First-principles data

When monoclinic Ca3Co2O6 [C2/m] is calculated with DFT-r2SCAN, the formation energy is -2.27 eV/atom. When BaTiO3 (P4mm) is measured, the band gap is 3.3 eV (n-type). When tetragonal BaTiO3 is calculated with DFT-HSE06, the calculated energy band gap is 3.31 eV. When hexagonal Ba3NbN3 [P6_3/m] is calculated with r²SCAN+rVV10, the volumetric mass density is 5.35 g cm⁻³, the energy above the convex hull of competing phases is 147 meV atom⁻¹ and the cohesive energy is 4.95 eV/atom. When triclinic Tc4O11F6 [P-1] is calculated with r²SCAN+rVV10 with independent particles and HSE06's gap, where absorption reaches 1 per μm, the threshold energy hν for an absorption coefficient of 1 per micron is 3.17 eV.